Simulation summary

DFT (PBEsol) run on Ag6Al [R-3, rhombohedral], (11-20)-oriented surface, 3.8 Å film finished: γ_surf = 1.20 J/m^2
optPBE-vdW run on Rb2KOCl [Cmcm, orthorhombic], (110)-oriented surface, 15.8 Å film (remark: doubtful: it includes the strain energy of another functional's geometry) finished: γ_surf = 0.36 J/m^2
r2SCAN meta-GGA run on BaRh2Zn [R3m, rhombohedral], (11-20)-oriented surface, 10.9 Å film finished: γ_surf = 1.19 J/m^2
HSE06 hybrid DFT run on Sc3CoIn [P63/mmc, hexagonal], (10-10)-oriented surface, 5.9 Å film (remark: doubtful: it includes the strain energy of another functional's geometry) finished: γ_surf = 1.10 J/m^2
WC run on Al2GeO5 [Cmcm], (001) surface, 4.7 Å film (remark: doubtful: it includes the strain energy of another functional's geometry) finished: γ_surf = 2.06 J/m^2
PET-OMAD-S (machine-learned potential) run on MgZrN2 [I41/amd, tetragonal], (110)-oriented surface, 14.1 Å film finished: γ_surf = 2.63 J/m^2
DFT (PBEsol) run on SrYAgSe3 [P21/m], (010) surface, 8.2 Å film finished: γ_surf = 0.72 J/m^2
PET-MAD-S 1.6 (machine-learned potential) run on LaPt2B2C [I4/mmm, tetragonal], (100)-oriented surface, 7.7 Å film finished: γ_surf = 1.79 J/m^2
HISS run on CsGaBiH [P3m1, trigonal], (11-20)-oriented surface, 9.1 Å film (remark: doubtful: it includes the strain energy of another functional's geometry) finished: γ_surf = 0.31 J/m^2
HSE06 hybrid DFT run on LaPtPdIn [P63mc, hexagonal], (10-10)-oriented surface, 12.0 Å film (remark: doubtful: it includes the strain energy of another functional's geometry) finished: γ_surf = 1.36 J/m^2
GAM run on Sc4SiTe3 [I4/mmm, tetragonal], (100)-oriented surface, 11.4 Å film (remark: doubtful: it includes the strain energy of another functional's geometry) finished: γ_surf = 0.19 J/m^2
PET-OMAD-S (machine-learned potential) run on Ba2Al [C2/m], (010) surface, 9.1 Å film (remark: doubtful: a label or description may not fit the structure that was computed) finished: γ_surf = 0.25 J/m^2
DFT (PBEsol) run on NiAuSn4 [P21/c, monoclinic], (001)-oriented surface, 13.2 Å film finished: γ_surf = 0.43 J/m^2
rev-vdW-DF2 run on Ni2Zn2Ge [P-3m1, trigonal], (10-10)-oriented surface, 13.6 Å film (remark: doubtful: it includes the strain energy of another functional's geometry) finished: γ_surf = 1.68 J/m^2
PET-OMat-S (machine-learned potential) run on Ti2VSi2Ge [Cmmm], (010) surface, 10.7 Å film finished: γ_surf = 0.96 J/m^2
DFT-LDA run on TiRuPtAl [P4mm, tetragonal], (110)-oriented surface, 11.1 Å film (remark: doubtful: it includes the strain energy of another functional's geometry) finished: γ_surf = 1.82 J/m^2